First-principles data

## Cs2AuCuSe2 (010) surface (C2/m), slab thickness = 10.8 Å
SG4 results
remark: doubtful: it includes the strain energy of another functional's geometry
γ_surf: 0.2 J/m^2

## Cd2Hg2Se3Te (P3m1), neutral Hg-on-Cd antisite (next to 1 Se and 3 Te), 32-atom cell
DFT-r2SCAN results
mean outward NN displacement Δr around the defect: 0.013 Å
largest displacement of a host atom: 0.018 Å